Computed values

BaFeF5 (#19), (001) slab | HSE06, as a correction to r2SCAN+rVV10 (remark: about 1.3 eV more on a face of like energy) | ionization potential from the HSE06 hybrid functional: 8.03 eV | HSE06 electron affinity of the most stable surface: 2.95 eV
Hf2AlN MAX phase, O as a dilute alloying solute | r²SCAN | heat of solution of oxygen on the nitrogen sublattice: -4.25 eV | ΔH_sol(O on N site) at saturation: 1.24 eV | volume change per O atom substituting for N: -1.5 Å³
PdZnIn (#63), (130) slab | r²SCAN (remark: on (130), O next to In and Zn, H to Pd and Zn) | r2SCAN energy of H2O fragments coadsorbed on neighboring sites: -0.25 eV
Ta2PdS6 (C2/m) | rev-vdW-DF2 | density: 6.29 g/cm3 | E_hull (compound itself excluded from the hull): -23 meV per atom | N(EF): 0.14 per eV per atom
Sr2GeO4 (#139), ISPIN = 1 | r²SCAN | cell volume per atom: 13.0 Å3/atom
HfVGe (#129), (112) slab | GGA-PBEsol | E_vac − EF: 4.01 eV
CaNi2Si (P63/mmc) | r2SCAN+rVV10 | bulk modulus B0: 91 GPa
V-phase Ti4Ni4Si7, (301) slab, ISPIN = 1 | r²SCAN | E_vac − EF: 4.70 eV
YRhO3 (Pnma), (001) surface | GGA-PBEsol | surface energy per unit area: 1.76 J/m2
CsAg (Pm-3m) | r²SCAN | bulk modulus B0: 9 GPa
CoNi8 (#164) | r²SCAN | calculated band gap Eg: 0.00 eV
Ti3NbC4 (Cmmm) | r2SCAN+rVV10 | E_f: -0.96 eV per atom
Ag5Ga (#189) | r2SCAN+rVV10 | bulk modulus B0: 110 GPa
Mg4Pd7Ga6 (#229) | r²SCAN | density: 7.64 g/cm3 | E_hull (compound itself excluded from the hull): 21 meV per atom | E_coh: 3.71 eV per atom | N(EF): 0.36 per eV per atom
Sr23Ca8HoO32 (#123) | r2SCAN0 | cell volume per atom: 16.0 Å3/atom
In24WAs7Te24 (Cm) | r2SCAN+rVV10 | cell volume per atom: 33.0 Å3/atom
RbFeF4 (#123) | r2SCAN+U | E_f: -2.82 eV per atom
Sc2O (#141) | r²SCAN | cell volume per atom: 15.5 Å3/atom
AgSbTeO2F6 (#14) | r²SCAN | E_f: -1.89 eV per atom
Zr2V3Ni (P63/mmc), (11-20) surface | r²SCAN | surface energy per unit area: 2.09 J/m2
ReFe15P64 (#5) | HSE | calculated band gap Eg: 1.01 eV
ordered Mg0.75Zn0.25S (#31), ISPIN = 1 | r²SCAN | calculated min. direct gap: 3.77 eV
KInAl2Te4 (#97) | r²SCAN | density: 4.69 g/cm3 | E_hull (compound itself excluded from the hull): 7 meV per atom | E_coh: 3.15 eV per atom
LaPdAs (#194) | GGA-PBEsol | density: 8.19 g/cm3 | E_hull (compound itself excluded from the hull): -63 meV per atom | N(EF): 0.19 per eV per atom
Bi2In3S7 (#36) | r2SCAN+rVV10 | density: 5.57 g/cm3 | E_hull (compound itself excluded from the hull): 124 meV per atom | E_coh: 3.40 eV per atom | N(EF): 0.29 per eV per atom
LiMg3Zn (R3m) | r²SCAN | E_f: -0.08 eV per atom
Nb3B2 (P4/mbm), element: Nb | r2SCAN, harmonic | lowest optical phonon frequency ω_opt(Γ) in r2SCAN (< 0 if imaginary): 193 1/cm | highest zone-centre mode frequency from r²SCAN, neglecting LO–TO splitting: 648 1/cm | lowest phonon frequency at cell-doubling wave vectors from r2SCAN (negative values denote imaginary modes): 115 1/cm | largest-magnitude imaginary frequency in the r2SCAN phonon spectrum (shown as negative, 0 if none): 0 1/cm | maximum phonon frequency (r2SCAN): 648 1/cm | mean phonon wavenumber at the r²SCAN level: 345 1/cm
Ag4Cd3Sn (Pmma), (221) surface | r²SCAN | E_vac − EF: 4.24 eV
epsilon-VO(PO4) (#9) | HSE | calculated band gap Eg: 3.31 eV
BiInO2 (#194), (21-30) slab | r2SCAN+rVV10 | surface energy per unit area: 1.02 J/m2
Ni4Pt5 (#12) | r2SCAN+rVV10 | cell volume per atom: 13.3 Å3/atom
ordered CdSe0.5S0.5 (#156) | r2SCAN+D4 | cell volume per atom: 26.8 Å3/atom